Q: What does r²SCAN+rVV10 give for Cd2CaK2S4 (space group C2/m, no. 12)?
A: The E(VB) − E(VB−1) is 0.18 eV.

Task: estimate the r2SCAN result for Rb2BaH4 (space group I-42d).
Answer: E(VB) − E(VB−1) 0.00 eV